First-principles data

[MACE-MPA-0 (machine-learned potential)] HfTi2Ru4Al in Pmmm: V/N = 15.0 Å3/atom
[PET-OMAD-S+D3(BJ) (machine-learned potential)] AgAl2In3Se8 in P-4: V/N = 24.8 Å3/atom